Calculated properties

Within rev-vdW-DF2, the band of the antisymmetric C-H stretch of CH3 bonded to C (2 modes per cell) at the reacting site after the step O-H* + Si(nPr)Cl3 → O-Si(nPr)Cl2* + HCl on Q³ α-cristobalite SiO2(101) surface (4.9 SiOH nm⁻²) (1.6 nm² cell) (remark: such values missed their lab check in r2SCAN+rVV10; the product may have lower forms) is found to have an intensity-weighted average harmonic wavenumber of 3008 1/cm.
The band of the Ge-H stretch of GeH bonded to Ge and two Si (2 modes per cell) at the reacting site before the step BH3(g) + H* → BH2* + H2(g) (at a surface Ge atom next to Ge) on H:Si(001)-2×1 (2.4 nm² cell) was studied in r2SCAN+rVV10, where its intensity-weighted average harmonic wavenumber equals 2073 1/cm, its Morse-corrected vibrational frequency equals 1994 1/cm and its vibrational wavenumber in the harmonic approximation with hydrogen exchanged for deuterium equals 1476 1/cm.